Simulation summary

Calculations on the silicon nitride wet-etch step in which aqueous HF with acetic acid breaks the Si-N bond of the model cluster Si(OH)3-NHSiH3 (associative route in 1 M pre-associated etchant with 3 extra explicit solvent waters) with LC-ωPBE-D3(BJ)/SMD//B3LYP-D4 (remark: this method missed its lab check) yield a Gibbs free energy of the reactant complex relative to the separated reactants at 25 °C of 25.3 kJ/mol, a first transition-state free energy referenced to the reactants at infinite separation (silicon–fluorine bond formation, 25 °C) of 36.3 kJ/mol, a Gibbs free energy of the intermediate (adduct) relative to the separated reactants at 25 °C of -10.1 kJ/mol, a free energy of the second transition state (Si–N bond breaking) relative to the isolated reactants at 25 °C of 5.0 kJ/mol and a Gibbs free energy change from the separated reactants to the product complex at 25 °C of -36.6 kJ/mol.
Calculations on the aqueous cleavage of the B-O bond of B(OH)2-OSi(OH)3 (a cluster model of borosilicate glass) by water (helped by H2SO4) (3 further explicit waters, etchant at 1 mol/L, its parts already together, associative path) with ωB97M-V/SMD//B3LYP-D4 (remark: this method missed its lab check) yield a Gibbs free energy of the reactant complex relative to the separated reactants at 25 °C of 21.7 kJ/mol, a first transition-state free energy referenced to the reactants at infinite separation (boron–oxygen bond formation, 25 °C) of 46.3 kJ/mol, a Gibbs free energy of the first intermediate (adduct) relative to the separated reactants at 25 °C of 30.0 kJ/mol, a relative free energy at 25 °C of the adduct formed as the second intermediate, with the sum of the isolated reactants set to zero of 55.1 kJ/mol, a ΔG(TS3, B–O cleavage) vs. separated reactants at 25 °C of 57.8 kJ/mol and a Gibbs free energy change from the separated reactants to the product complex at 25 °C of 17.3 kJ/mol.
Calculations on the aqueous cleavage of the Si-H bond of SiH(SiH3)2-H (a cluster model of silicon) by water (4 further explicit waters, in pure water, associative path) with r2SCAN-D4/SMD//B3LYP-D4 (remark: this method missed its lab check) yield a Gibbs free energy of the reactant complex relative to the separated reactants at 25 °C of 24.1 kJ/mol, a Gibbs free energy of the intermediate (adduct) relative to the separated reactants at 25 °C of 105.2 kJ/mol, a ΔG‡ of TS2 measured from the separated reactants at 25 °C (Si–H scission and 2 H transfers) of 104.1 kJ/mol and a Gibbs free energy change from the separated reactants to the product complex at 25 °C of -30.4 kJ/mol.
With r2SCAN-D4/SMD//B3LYP-D4, we obtain for the aqueous cleavage of the Si-Si bond of Si(OSiH3)(SiH3)2-SiH3 (a cluster model of silicon under its native oxide) by HF (3 extra explicit H2O, [etchant] = 1 M, associative pathway) (remark: this method missed its lab check) a Gibbs free energy of the reactant complex relative to the separated reactants at 25 °C of 29.3 kJ/mol, a ΔG(separated reactants → TS1) for Si-F formation with 2 H transfers at 25 °C of 66.0 kJ/mol, a Gibbs free energy of the intermediate (adduct) relative to the separated reactants at 25 °C of 60.4 kJ/mol, a Gibbs free energy of TS2 (Si–Si cleavage with 2 H transfers) relative to the separated reactants at 25 °C of 96.5 kJ/mol and a Gibbs free energy change from the separated reactants to the product complex at 25 °C of -57.4 kJ/mol.